Computed values

crystal  case  functional  remark  reaction energy (each species adsorbed separately) [eV]
reaction of adsorbed hfac with adsorbed N2H4 to give adsorbed Hhfac and adsorbed NH2NH on Ru(0001)  Hhfac: hexafluoroacetylacetone (enol), hfac: hexafluoroacetylacetonate  optB88-vdW//rev-vdW-DF2  not checked against measurements  -0.25
dissociation of adsorbed SiHOH into adsorbed SiOH and H on Mo(111)  -  rev-vdW-DF2  not checked against measurements  -0.24